Computed values

Task: estimate the r²SCAN+rVV10 result for Sn2Sb2Te5 in P-3m1, No. 164.
Answer: ε2^inter(0.5 eV) 37, ε2^inter(0.75 eV) 42, ε2^inter(1 eV) 41, ε2^inter(1.25 eV) 48, ε2^inter(1.5 eV) 51 and ε2^inter(2 eV) 36

Q: What does r²SCAN+rVV10 give for K2HgSnSb2 in P3m1, No. 156?
A: The calculated band gap with SOC is 0.12 eV.

Task: estimate the DFT-r2SCAN result for YPd3In2 in Pnma, No. 62.
Answer: N_4d(EF) of Y in states/(eV·Y atom) 0.50, N_4d(EF) of Pd in states/(eV·Pd atom) 0.17, N_5s(EF) of In in states/(eV·In atom) 0.052 and N_5p(EF) of In in states/(eV·In atom) 0.39

Q: What does DFT-r2SCAN give for SrLa2Si6 in P6/mmm, No. 191?
A: The bulk elastic modulus is 72 GPa.

Q: What does r²SCAN+U give for RbCoSbF6 in P3, No. 143?
A: The electron effective mass for density of states calculations is 11 mₑ, the effective density of states in the conduction band at 300 K is 8.6e+20 per cm³, the splitting between the lowest CB and the next like-spin CB is 0.71 eV, the energy separation to the opposite-spin conduction band minimum is 0.87 eV, the hole effective mass mh* is 4.7 mₑ and the density of states effective mass of holes is 7.6 mₑ.

Task: estimate the DFT-r2SCAN result for HfV4W in F-43m, No. 216.
Answer: local magnetic moment on V 0.04 Bohr magnetons

Task: estimate the r²SCAN+rVV10 result for KNaGa2I4 in P2/m.
Answer: K-site Vzz -0.23 ×10²¹ V/m², electric field gradient asymmetry η at the potassium nucleus 0.82, K NQCC (absolute value) 0.334 MHz, highest NQR transition frequency for K 0.185 MHz, Na-site Vzz 0.076 ×10²¹ V/m² and electric field gradient asymmetry η at the sodium nucleus 0.98

Q: What does DFT-r2SCAN give for HgCdOSe in Pca21?
A: The DOS at the Fermi level is 0.009 per eV per atom.